At the Boltzmann equation in PET-MAD, on a structure that the potential relaxed and DFT didn't level, Sr11GaSb9 [#45] (temperature: 300) shows a ratio of coherences' conductivity κC to total lattice thermal conductivity at room temperature (Boltzmann equation, machine-learned force field) of 42.61 %, a relative contribution of four-phonon processes to the scattering of heat-carrying modes at room temperature, from the Boltzmann transport equation with a machine-learned potential of 10.2 %, a κ-weighted median phonon MFP (MLIP, BTE, 300 K) of 16.5 nm, a MLIP lattice thermal conductivity in the a direction at room temperature from the phonon BTE of 0.51 W m⁻¹ K⁻¹, a lattice thermal conductivity along the b axis at room temperature from the Boltzmann transport equation with a machine-learning potential of 0.48 W m⁻¹ K⁻¹ and a MLIP-based BTE lattice thermal conductivity along c at room temperature of 0.53 W m⁻¹ K⁻¹.

At the PBEsol level, CaPt2O4 [#131] shows a magnetic moment per atom of 0.00 μ_B/atom.

According to r²SCAN, for the best-conducting or the mean polarisation, La2Nd2O5 [#12] (remark: above a zero of ε1 at 0.25 eV that is too damped to count) has a lowest plasmon resonance energy (max-conductivity or avg. polarization) of 2.06 eV.

At the HSE06 level, PbP2N4 [Ama2] shows a calculated direct band gap of 3.62 eV.

At the PBEsol level, the (112) surface of Pd2AgHg [I4/mmm] shows a vacuum work function of 4.86 eV.

At the HSE06 level, Zr3TiO8 [#14] shows a calculated E_gap of 4.26 eV.

Experimentally, Co2MnSi (Fm-3m) has an ordered moment of 3.6 μB (L21, for Mn) and a saturation magnetisation of 1.282 T (bulk). At the r2SCAN level, Heusler Co2MnSi [#225] shows a maximum local magnetic moment of 3.08 μ_B, a μ_0M_s of 1.34 T, a magnitude of the spin polarisation P at the Fermi energy of 100 % and an energy advantage of parallel spin alignment over the best alternative arrangement of 182 meV per magnetic atom.

According to r2SCAN, a (001)-oriented surface of Y5Si3N9 [#64] (remark: may be polar) has an E_surf of 2.09 J/m^2.

According to r²SCAN+rVV10, K2Cd2W2Te4I3Cl3 [#146] has a density ρ of 5.69 g/cm^3 and a cohesive energy per atom of 3.34 eV atom⁻¹.

According to HSE06, TiGeO4 [#109] has a calculated direct band gap of 3.20 eV and a density ρ of 5.21 g/cm^3.

At the r2SCAN level, Os4Al7Ge [P4mm] shows a magnetic moment per atom of 0.00 μ_B/atom.

At the r2SCAN level, a (010)-oriented surface of IrSiP [#31] shows a vacuum work function of 5.46 eV.

At the r2SCAN level, Ra2Sr2HgSi [#11] shows a density ρ of 5.85 g/cm^3, a formation energy with respect to competing phases of 67 meV/atom, a cohesive energy per atom of 2.28 eV atom⁻¹ and a Fermi-level density of states of 0.61 per eV per atom.

At the r2SCAN level, Na2Pt3P [#166] shows a bulk modulus K of 134 GPa.

At the r2SCAN level, a (001)-oriented surface of HfTiNb4 [#123] shows an E_surf of 1.85 J/m^2.

At the r2SCAN level, NaNbO2 [#194] (remark: without LO-TO splitting) shows a highest phonon wavenumber at q = 0 (without LO–TO splitting) of 698 1/cm.

According to r2SCAN, Sc3Ti4Ge2N10 [P-3m1] has a ρph(300 K) along the best-conducting direction (r2SCAN, SOC-corrected where applicable) of 71.61 micro-ohm cm.

According to r2SCAN, TaBi7H2 [#12] has a magnetic moment per atom of 0.00 μ_B/atom.

At the r2SCAN level, MgTi5B4N4 [R-3m] shows a density ρ of 4.68 g/cm^3, a formation energy with respect to competing phases of 75 meV/atom, a cohesive energy per atom of 6.35 eV atom⁻¹ and a Fermi-level density of states of 0.32 per eV per atom.

According to r2SCAN, the (101) surface of (NH4)4NbW4O15 [P-4] (remark: perhaps lowered by a distortion) has an E_surf of 0.67 J/m^2.

At the r2SCAN level, Li2PtSb [#216] shows a magnetic moment per atom of 0.00 μ_B/atom.

According to r2SCAN, KSrBiTeO6 [#4] has a ΔEf of -1.83 eV atom⁻¹.

At the HSE06 level, LiTaIrGa [#216] shows a ΔEf of -0.74 eV atom⁻¹.

According to r2SCAN, Zr3O3N2 [#63] has a ΔEf of -2.90 eV atom⁻¹.

At the r2SCAN level, LiNbB4 [#191] (spin-orbit: if heavy) shows a logarithmic average phonon frequency ω_log in r2SCAN, including any spin-orbit correction of 48.0 meV and a r2SCAN λ⟨ω²⟩ with spin-orbit correction where applied of 582 meV².

At the r²SCANh level, AlNb3O6 [P6322] shows a ΔEf of -2.73 eV atom⁻¹.

According to r2SCAN, MgMoAl2B8 [P6/mmm] has a volume of 8.7 Å³/atom.

According to the Boltzmann equation for a metal (on r²SCAN's electron-phonon coupling, with PBEsol's spin-orbit correction), Bi3Te4 [R-3m] has a r2SCAN electron mean free path at room temperature, including any spin-orbit correction of 1.7 nm, a phonon-limited electrical resistivity at room temperature (r2SCAN, including any spin-orbit correction) of 198.60 micro-ohm cm, a r2SCAN resistivity of a square wire of width 8 nm at room temperature, including any spin-orbit correction of 183.3 micro-ohm cm, a r2SCAN Drude scattering time τ of electrons at room temperature, including any SOC correction of 3.2 fs, an electrical resistivity anisotropy ratio (max/min) of 2.03 and an e-ph-limited resistivity at room temperature, minimised over current direction of 164.93 micro-ohm cm.

At the r2SCAN level, Os8Al4Ge3Si6 [Cc] shows a G of 119 GPa and an elastic modulus (E) of 302 GPa.

According to r²SCAN+rVV10, Li2Mg12ScAlO16 [Pmmm] has a bulk modulus K of 164 GPa.

According to r2SCAN, Ca7Si2Bi2 [R-3m] has a magnetic moment per atom of 0.00 μ_B/atom.

At the Boltzmann equation in r²SCAN level, ZnGa4P4S [R3m] (temperature: 300, grain: 20) shows a mean κ_lat at room temperature obtained by solving the phonon Boltzmann equation with r2SCAN force constants of 34.84 W m⁻¹ K⁻¹, a lowest principal lattice thermal conductivity at room temperature from the phonon Boltzmann equation with r2SCAN force constants of 30.97 W m⁻¹ K⁻¹, a κph anisotropy ratio (max/min, 300 K, r2SCAN-BTE) of 1.19, an average frequency-normalised phonon linewidth at room temperature (Boltzmann transport, r2SCAN) of 0.85 %, an off-diagonal share of the lattice thermal conductivity at room temperature from r2SCAN Boltzmann transport of 0.43 % and a direction-averaged κL (r2SCAN, 300 K, 20 nm grains) of 4.69 W m⁻¹ K⁻¹.